{"formula": "hexagonal ZrPd3Si2", "sg": "P6/mmm, No. 191", "xc": "PET-OMat-S (machine-learned potential)", "remark": "without LO-TO splitting", "maximum zone-center phonon frequency (no LO-TO splitting) [cm^-1]": 376}
{"formula": "monoclinic Cd7S2Se2Te3", "sg": "C2/m, No. 12", "xc": "PET-OMAD-S (machine-learned potential)", "remark": "without LO-TO splitting", "maximum zone-center phonon frequency (no LO-TO splitting) [cm^-1]": 202}
{"formula": "monoclinic Cu2CdGeS3Se", "sg": "Cm, No. 8", "xc": "r²SCAN", "remark": "without LO-TO splitting", "maximum zone-center phonon frequency (no LO-TO splitting) [cm^-1]": 364}
{"formula": "TiPdTe4", "sg": "P-3m1", "xc": "PET-OMat-S (machine-learned potential)", "remark": "without LO-TO splitting", "maximum zone-center phonon frequency (no LO-TO splitting) [cm^-1]": 242}
{"formula": "NbVMo2", "sg": "Fm-3m", "xc": "GGA-PBEsol", "remark": "without LO-TO splitting", "maximum zone-center phonon frequency (no LO-TO splitting) [cm^-1]": 278}
{"formula": "B19 VPt", "case": "+1.6% uniaxial strain along [010]", "xc": "MEAM (force field)", "remark": "without LO-TO splitting", "maximum zone-center phonon frequency (no LO-TO splitting) [cm^-1]": 396}
{"formula": "cubic CdPtNiPb", "sg": "F-43m, No. 216", "xc": "r²SCAN", "remark": "without LO-TO splitting", "maximum zone-center phonon frequency (no LO-TO splitting) [cm^-1]": 131}
{"formula": "tetragonal barium cuprate", "sg": "P4/mmm, No. 123", "xc": "MACE-MPA-0 (machine-learned potential)", "remark": "without LO-TO splitting", "maximum zone-center phonon frequency (no LO-TO splitting) [cm^-1]": 400}